Calculated properties

## MgCd2S3 [P-3m1]
r²SCAN results
theoretical band gap: 1.4 eV

## Ti4C2GeZn [P-6m2]
PBEsol results
resistivity at 300 K: 23 μΩ cm

## tetragonal AuAg2Zn [P4/mmm, #123], fixed AuCu2Zn cell
LDA results
density of states within about 0.2 eV of the Fermi level: 0.268 states/eV per atom
mean Fermi velocity: 10.13 10⁵ m/s

## CaMgTe2 [R-3m], -1.2% biaxial strain in the (0001) plane
ωB97X results
theoretical band gap: 6.6 eV

## AlPSnS [P3m1]
HSE06+D3 results
remark: without LO-TO splitting
highest zone-center phonon: 401 cm-1

## tetragonal BaPt2As [I-42d, #122]
LDA results
remark: doubtful
density of states within about 0.2 eV of the Fermi level: 0.322 states/eV per atom

## ZrSe2 [P21/m]
HSEsol results
theoretical band gap: 1.1 eV
experiment: ZrSe2 (phase not stated): band gap = 1.2 eV (single crystal, 298 K, indirect, E perpendicular to c, optical transmission)

## LaZnAl [Imm2], -2% biaxial strain in the (001) plane
SevenNet-0 (machine-learned potential) results
remark: without LO-TO splitting
highest zone-center phonon: 226 cm-1

## tetragonal HfSc3Pd2Au6 [I4mm, #107]
PET-OMat-S (machine-learned potential) results
bulk modulus: 126 GPa

## orthorhombic Ti5Pd [Cmmm, #65], ε_[100] = +1%, uniaxial
r²SCAN results
longest distance from Pd to its first shell of neighbours: 2.746 Å
mean transverse strain: -0.393 %

## HfTiZn2 [Fm-3m]
rSCAN results
formation energy: -0.2 eV/atom

## rhombohedral Ba2AuCu [R3m, #160]
HSEsol results
elastic Debye temperature: 118.3 K